{"formula": "Ru(0001), with a quarter layer of O in hcp hollows (2×2)", "case": "band of the rock of CH3 bonded to In (4 modes per cell) at the reacting site after the step InMe3 → InMe2* + Me*, 1.0 nm² per periodic cell", "xc": "PBEsol", "remark": "not checked against measurements; another conformer than in r2SCAN+rVV10; the product may have lower forms", "infrared intensity (per cell, field normal to the surface) [km/mol]": 36}
{"formula": "hydroxylated α-cristobalite SiO2(101) (single silanols, 4.9 OH/nm²)", "case": "band of the bend of OH bonded to Si (mixed with the Si-O stretch of OH bonded to Si; motion of the slab's own bonds; the lower in wavenumber of 2 such; one mode per cell) at the reacting site before the step O-SiMe3* + MoO2Cl2 → O-MoO2Cl* + SiMe3Cl (earlier: SiMe3(NMe2) binds at O-H and loses NMe2 as HNMe2), 1.6 nm² per periodic cell", "xc": "r²SCAN+rVV10", "remark": "not checked against measurements", "infrared intensity (per cell, field normal to the surface) [km/mol]": 0.4}
{"formula": "otherwise H-terminated Si(111)", "case": "band of the Si-Si stretch of SiH2 bonded to Cl and Si (mixed with the motion of the slab's own bonds; one mode per cell) at the reacting site after the step SiH2Cl2(g) → SiH2Cl* + Cl* (at two neighbouring top atoms (bare Si and bare Si)), 1.2 nm² per periodic cell", "xc": "r²SCAN+rVV10", "remark": "not checked against measurements; the product may have lower forms; less sure, as it couples to atoms that were held", "infrared intensity (per cell, field normal to the surface) [km/mol]": 0.3}
{"formula": "NH2/NH-terminated β-Si3N4(0001) (6.0 NH2 nm⁻², 6.0 NH nm⁻²)", "case": "band of the antisymmetric N-H stretch of hydrogen-bonded NH2 bonded to Hf and Si (one mode per cell) at the reacting site before the step N-HfCl3* + N2H4 → N-HfCl2(NHNH2)* + HCl (earlier: HfCl4 binds at N-H and loses Cl as HCl), 1.5 nm² per periodic cell", "xc": "rev-vdW-DF2", "remark": "not checked against measurements", "infrared intensity (per cell, field normal to the surface) [km/mol]": 25}
{"formula": "hydroxylated (-111) face of monoclinic-phase HfO2 with singly coordinated OH at 2.3 nm⁻² and bridging OH at 2.3 nm⁻²", "case": "band of the bend of OH bonded to two Hf (the 6th highest in wavenumber of 7 such; 2 modes per cell) at the reacting site before the step O-H* + O-Hf(OH)3* → (O)2Hf(OH)2* + H2O (earlier: HfCl4 binds at O-H and loses Cl as HCl, then H2O replaces the grafted group's Cl with OH, releasing HCl (three times)), 1.3 nm² per periodic cell", "xc": "r²SCAN+rVV10", "remark": "not checked against measurements", "infrared intensity (per cell, field normal to the surface) [km/mol]": 74}
{"formula": "amorphous InGaZnO4 with 6.9 OH per nm²", "case": "band of the twist of SiH2 bonded to two O (mixed with the bend of OH bonded to two Zn; one mode per cell) at the reacting site after the step O-H* + O-SiH2(NEt2)* → (O)2SiH2* + HNEt2 (earlier: SiH2(NEt2)2 binds at O-H and loses NEt2 as HNEt2), 1.2 nm² cell", "xc": "rev-vdW-DF2", "remark": "not checked against measurements; one small patch, and a learned potential made the glass; the product may have lower forms", "infrared intensity (per cell, field normal to the surface) [km/mol]": 0.2}
{"formula": "bare Ir(111)", "case": "band of the bend of CH bonded to two C and Pt (mixed with the C-C stretch of CH bonded to two C and Pt; the highest in wavenumber of 4 such; one mode per cell) at the reacting site after the step Pt(MeCp)Me3 → C9H15Pt* + H* (Pt(MeCp)Me3 dissociates at a C-H bond of the ring's methyl), 1.0 nm² cell", "xc": "PBEsol", "remark": "not checked against measurements; the product may have lower forms", "infrared intensity (per cell, field normal to the surface) [km/mol]": 0.0}
{"formula": "hydroxylated α-Al2O3(0001), with 15.3 bridging OH per nm²", "case": "band of the Al-O stretch of OH bonded to two Al (mixed with the antisymmetric Si-C stretch of CH3 bonded to Si; 2 modes per cell) at the reacting site before the step O-H* + O-SiMe2(NMe2)* → (O)2SiMe2* + HNMe2 (earlier: SiMe2(NMe2)2 binds at O-H and loses NMe2 as HNMe2), 1.4 nm² cell", "xc": "rev-vdW-DF2", "remark": "not checked against measurements", "infrared intensity (per cell, field normal to the surface) [km/mol]": 25}
{"formula": "2×1-reconstructed (100) face of germanium with one hydrogen atom chemisorbed on every dimer atom", "case": "band of the antisymmetric Hf-N stretch of N bonded to two C and Hf (mixed with the rock of CH3 bonded to N; symmetric N-C stretch of CH3 bonded to N; 2 modes per cell) at the reacting site after the step Ge-H* + Hf(NMe2)4 → Ge-Hf(NMe2)3* + HNMe2, 1.3 nm² per periodic cell", "xc": "r²SCAN+rVV10", "remark": "not checked against measurements; the product may have lower forms", "infrared intensity (per cell, field normal to the surface) [km/mol]": 1.8}